Simulation summary

1. nickel monosilicide (NiSi) in Pnma, boron atoms randomly occupying silicon lattice sites, concentration 12% on the silicon sublattice, 6.2 per 100 sites overall: LDA on PBEsol geometries (remark: a cell changed shape, which a film might not allow) density of states at the Fermi level 0.26 states/(eV atom)
2. ruthenium (Ru) in P63/mmc, freestanding 0.41 nm thick membrane with (11-20) surface orientation, made, 3-atomic-layer-thick film: RPBE on rescaled r2SCAN geometries (remark: functionals differ widely on its moments) density of states at the Fermi level 1.36 states/(eV atom)
3. Mo in Im-3m, free-standing 0.63 nm thick (100) film, 4 atomic layers, with 10.1 H atoms/nm² adsorbed in an ordered layer on the top face: PBEsol on rescaled r2SCAN geometries density of states at the Fermi level (per atom of the conductor) 1.10 states/(eV atom)
4. osmium (Os) in P63/mmc, freestanding 0.71 nm thick membrane with (10-10) surface orientation, made, slab of 6 atomic layers cleaved to leave Os 0.79 Å above the underlying plane on each face: PBEsol on rescaled r2SCAN geometries (remark: functionals differ widely on its moments) density of states at the Fermi level 1.36 states/(eV atom)
5. TiSi2 in Cmcm, randomly placed Si atoms on Ti sites, 3.0 per 100 lattice sites, or 9% of the Ti sites: r2SCAN on PBEsol geometries (remark: many defects may have changed form on relaxing) density of states at the Fermi level 0.28 states/(eV atom)
6. Al6Re in Cmcm, antisite disorder, long-range order parameter 0.00, where 1 is ordered and 0 random: LDA on PBEsol geometries (remark: the perfect host distorts too; the lattice partly rebuilt itself on relaxing; a cell changed shape, which a film might not allow; not fully relaxed) density of states at the Fermi level 0.39 states/(eV atom), energy above the perfect crystal 0.171 eV/atom
7. CuAl2 in I4/mcm, free-standing 0.49 nm diameter [110] nanowire, 11 atoms per repeat, as Al7Cu4: RPBE on rescaled r2SCAN geometries (remark: partly reconstructed from the ideal cut) density of states at the Fermi level 0.421 states/(eV atom)
8. tantalum trialuminide (Al3Ta) in I4/mmm, randomly distributed Al vacancies, DO22 structure, 6.2 defects/100 lattice sites = 8% of Al positions: PBEsol density of states at the Fermi level 0.43 states/(eV atom)
9. RhAl in Pm-3m, antisite disorder, long-range order parameter 0.00, where 1 is ordered and 0 random: LDA on PBEsol geometries (remark: the lattice partly rebuilt itself on relaxing; a cell changed shape, which a film might not allow; not fully relaxed) density of states at the Fermi level 0.51 states/(eV atom), energy above the perfect crystal 0.448 eV/atom
10. Ag in Fm-3m, free-standing 0.48 nm diameter [110] nanowire, 3 atoms per repeat: PBEsol on rescaled r2SCAN geometries density of states at the Fermi level 0.540 states/(eV atom)
11. gold (Au) in Fm-3m, freestanding 1.91 nm thick membrane with (111) surface orientation, made, 8-atomic-layer-thick film: RPBE on rescaled r2SCAN geometries density of states at the Fermi level 0.300 states/(eV atom)
12. Ir in Fm-3m, free-standing 1.35 nm thick (100) film, 7 atomic layers: r²SCAN density of states at the Fermi level 1.01 states/(eV atom)